DFT results

CoNiAl2 (space group I4/mmm, tetragonal) by GGA-PBE → density of states within about 0.2 eV of the Fermi level 0.610 states/eV per atom, spin polarisation near the Fermi level -15.33 %, shear modulus (Hill average) 70.22 GPa, Young's modulus (Hill average) 184.1 GPa, elastic constant C11 294.2 GPa, elastic constant C12 43.12 GPa
Cu3Sn(0001) (space group P6_3/mmc, hexagonal), 8.4 Å film by GGA-PBEsol → density of states within about 0.2 eV of the Fermi level 0.290 states/eV per atom
TiIrO4(010) (space group Cmmm, orthorhombic), 9.7 Å film by r²SCAN → density of states within about 0.2 eV of the Fermi level 0.456 states/eV per atom
Hf4CN (space group Cmmm), (100) surface, 11.4 Å film by GGA-PBE → density of states within about 0.2 eV of the Fermi level 0.677 states/eV per atom
PdAg2 (space group C2/m, monoclinic) by GGA-PBEsol → density of states within about 0.2 eV of the Fermi level 0.312 states/eV per atom
molybdenum(001), 6.3 Å film by DFT-LDA → density of states within about 0.2 eV of the Fermi level 1.302 states/eV per atom
ordered Hf0.5Ti0.5N(010) (space group Pmmn, orthorhombic), 4.4 Å film by r²SCAN+rVV10 → density of states within about 0.2 eV of the Fermi level 0.431 states/eV per atom
B20 MnSi (space group P213) by r²SCAN → density of states within about 0.2 eV of the Fermi level 0.440 states/eV per atom, spin polarisation near the Fermi level 6.93 %, largest spin moment on one atom 2.046 μB; vs experimental value: ordered moment 0.4 μB (B20, for Mn, approximate, low-temperature helical phase)
tungsten digermanide(001) (space group I4/mmm, tetragonal), 12.3 Å film by GGA-PBE → density of states within about 0.2 eV of the Fermi level 0.754 states/eV per atom
elemental antimony, (0001) film, about 15 Å thick by GGA-PBEsol → density of states within about 0.2 eV of the Fermi level 0.124 states/eV per atom
rutile VO2 (space group P42/mnm), (100) surface, 11.5 Å film by GGA-PBE → density of states within about 0.2 eV of the Fermi level 0.459 states/eV per atom, spin polarisation near the Fermi level 96.50 %, largest spin moment on one atom 1.301 μB
WMo2 (space group Cmmm), (010) surface, 6.6 Å film by DFT-LDA → density of states within about 0.2 eV of the Fermi level 0.844 states/eV per atom